Computed values

crystal  system  theory  shortest center-to-ligand Pt-O distance [Å]  maximum centre-to-ligand Pt–O distance [Å]  smallest ∠(O–Pt–O) [deg]  maximum bond angle θ(O-Pt-O) [deg]
gaseous Pt(OH)(hfac)⁻  doublet, anion of: (hexafluoroacetylacetonato)(hydroxo)platinum  ωB97X-D3(BJ)  1.969  2.356  83  167